Computed values

We ran the mean of r²SCAN and BEEF-vdW on O* on Co(0001) and found that its adsorption energy of oxygen at a coverage of 1/4 ML is -2.59 eV, its ΔE$_{ads}$(O, 1/4 → 1/2 ML) is -1.70 eV, its E$_{ads}$(O) from 1/2 to 1 ML is -0.84 eV, its work function shift at 1/4 ML coverage is 0.69 eV, its perpendicular stretch frequency ν$_{⊥}$ of O adatoms at 1/4 ML is 503 cm⁻¹ and its layer inversion energy for the two outermost layers under adsorbed oxygen is 0.00 eV/atom. When oxygen on a monolayer of Zn on Os on Re(0001) at +3% strain is calculated with the mean of r²SCAN and BEEF-vdW, the adsorption energy of oxygen at a coverage of 1/4 ML is -2.32 eV, the ΔE$_{ads}$(O, 1/4 → 1/2 ML) is -1.94 eV, the E$_{ads}$(O) from 1/2 to 1 ML is -0.04 eV, the work function shift at 1/4 ML coverage is 0.53 eV, the perpendicular stretch frequency ν$_{⊥}$ of O adatoms at 1/4 ML is 353 cm⁻¹ and the layer inversion energy for the two outermost layers under adsorbed oxygen is 0.87 eV/atom. We ran RPA (GPAW) on oxygen adsorbed on -1.3%-strained Zr(0001) with a subsurface Hf layer and found that its adsorption energy of oxygen at a coverage of 1/4 ML is -6.03 eV. When O/Mo(1 ML)/Au(111) is calculated with RPA (GPAW), the adsorption energy of oxygen at a coverage of 1/4 ML is -4.71 eV and the ΔE$_{ads}$(O, 1/4 → 1/2 ML) is -4.55 eV. When oxygen adsorbed on +1%-strained Tc(0001) with a subsurface Re layer is calculated with the mean of r²SCAN and BEEF-vdW, the adsorption energy of oxygen at a coverage of 1/4 ML is -3.65 eV, the ΔE$_{ads}$(O, 1/4 → 1/2 ML) is -3.42 eV, the E$_{ads}$(O) from 1/2 to 1 ML is -2.86 eV, the work function shift at 1/4 ML coverage is 0.32 eV, the perpendicular stretch frequency ν$_{⊥}$ of O adatoms at 1/4 ML is 502 cm⁻¹ and the layer inversion energy for the two outermost layers under adsorbed oxygen is 0.21 eV/atom. We ran BEEF-vdW (VASP, free layers: 2, k points: 12, layers: 4, spin orbit: False) on oxygen on Au(111) at +2% strain and found that its adsorption energy of oxygen at a coverage of 1/4 ML is -0.03 eV and its perpendicular stretch frequency ν$_{⊥}$ of O adatoms at 1/4 ML is 329 cm⁻¹. We ran BEEF-vdW (VASP, free layers: 2, k points: 12, layers: 4, spin orbit: False) on O/Rh(1 ML)/Os(0001) and found that its adsorption energy of oxygen at a coverage of 1/4 ML is -1.70 eV and its ΔE$_{ads}$(O, 1/4 → 1/2 ML) is -1.10 eV. We ran HSE06 (VASP, free layers: 2, k points: 16, layers: 4) on O* on Tc_ML/Cu/Tc(0001) and found that its adsorption energy of oxygen at a coverage of 1/4 ML is -4.02 eV and its work function shift at 1/4 ML coverage is -0.30 eV. We ran the mean of r²SCAN and BEEF-vdW on O/Pt(1 ML)/Ag/Pd(111) and found that its adsorption energy of oxygen at a coverage of 1/4 ML is -1.02 eV, its ΔE$_{ads}$(O, 1/4 → 1/2 ML) is -0.12 eV, its E$_{ads}$(O) from 1/2 to 1 ML is 1.10 eV, its work function shift at 1/4 ML coverage is -0.17 eV, its perpendicular stretch frequency ν$_{⊥}$ of O adatoms at 1/4 ML is 459 cm⁻¹ and its layer inversion energy for the two outermost layers under adsorbed oxygen is 0.41 eV/atom. We ran the mean of r²SCAN and BEEF-vdW on oxygen on a monolayer of Pd on Pt on Pd(111) at -3% strain and found that its adsorption energy of oxygen at a coverage of 1/4 ML is -1.14 eV, its ΔE$_{ads}$(O, 1/4 → 1/2 ML) is -0.34 eV and its layer inversion energy for the two outermost layers under adsorbed oxygen is 0.083 eV/atom. When O/Ru(1 ML)/Au(111) is calculated with r²SCAN (our DFT code, four layers), the adsorption energy of oxygen at a coverage of 1/4 ML is -4.20 eV and the ΔE$_{ads}$(O, 1/4 → 1/2 ML) is -3.42 eV. When an oxygen adlayer on an Ir(ML)/Ir/Rh(111) stack subjected to -3.7% strain is calculated with HSE06 (VASP, free layers: 2, k points: 12, layers: 4), the adsorption energy of oxygen at a coverage of 1/4 ML is -1.53 eV and the work function shift at 1/4 ML coverage is 0.65 eV. We ran r²SCAN (VASP, free layers: 2, k points: 16, layers: 4) on O/Ir(1 ML)/Pt/Pd(111) and found that its adsorption energy of oxygen at a coverage of 1/4 ML is -2.28 eV. When oxygen adsorbed on a single atomic layer of rhenium on platinum (111) subjected to +3% strain is calculated with HSE06 (VASP), the adsorption energy of oxygen at a coverage of 1/4 ML is -3.94 eV, the ΔE$_{ads}$(O, 1/4 → 1/2 ML) is -3.45 eV and the work function shift at 1/4 ML coverage is -0.25 eV. We ran r²SCAN (VASP, free layers: 2, k points: 12, layers: 6, spin orbit: False) on O/Al(1 ML)/W(110) and found that its adsorption energy of oxygen at a coverage of 1/4 ML is -4.73 eV and its ΔE$_{ads}$(O, 1/4 → 1/2 ML) is -4.36 eV. When O/Al(1 ML)/Mo(110) is calculated with BEEF-vdW (VASP, free layers: 3, k points: 12, layers: 6), the adsorption energy of oxygen at a coverage of 1/4 ML is -4.22 eV and the perpendicular stretch frequency ν$_{⊥}$ of O adatoms at 1/4 ML is 423 cm⁻¹.